First-principles data

Task: estimate the DFT-r2SCAN result for AlLaO3 (Imma, no. 74).
Answer: εs 26.9
Experiment gives AlLaO3 (R-3c) a static permittivity of 23.4 (single crystal, microwave).